At the r²SCAN level, tetragonal PdGa<sub>4</sub> (P-42<sub>1</sub>c) shows a volume-specific absorption cross-section σ<sub>abs</sub>/V of a small sphere in H₂O (400–700 nm) of 8.6 μm²/μm³ and a volume-specific absorption cross-section σ<sub>abs</sub>/V of a small sphere in H₂O (700–1350 nm) of 2.2 μm²/μm³. At the r²SCAN+rVV10 level, orthorhombic BaAg<sub>2</sub>GeSe<sub>2</sub>S<sub>2</sub> (Fmm2) shows a formation energy per atom of -0.88 eV atom⁻¹.